Simulation summary

Within hybrid DFT (HSE06), ZrO2:(Y,V) in the polar Pca2₁ phase, on 6.25% and 6.25% of cation sites respectively (zero stress, single Zr28Y2V2O64 SQS, single domain, axis 1 ∥ long axis, axis 3 ∥ P (fluorite reference)) (remark: not checked against measurements; the polar phase is strongly distorted) is found to have an elastic modulus C11 of 240 GPa, an elastic modulus C22 of 354 GPa, an elastic modulus C33 of 386 GPa, an elastic modulus C23 of 135 GPa, an elastic modulus C13 of 80 GPa and an elastic modulus C12 of 107 GPa. Gd,Ge-codoped polar orthorhombic (Pca2_1) Hf0.5Zr0.5O2 with Gd on 6.25% and Ge on 3.12% of the cation sites and compensating vacancies on 1.56% of the O sites (zero stress, single Zr15Hf14Gd2GeO63 SQS, single domain, axis 1 ∥ long axis, axis 3 ∥ P (fluorite reference)) was studied in DFT (LDA) (remark: not checked against measurements), where its elastic modulus C11 equals 357 GPa, its elastic modulus C22 equals 397 GPa, its elastic modulus C33 equals 389 GPa, its elastic modulus C23 equals 138 GPa, its elastic modulus C13 equals 124 GPa and its elastic modulus C12 equals 155 GPa.